Computed values

| compound | symmetry | functional | calculated band gap [eV] |
|---|---|---|---|
| CaWO4 | I41/amd | HSE06 | 6.02 |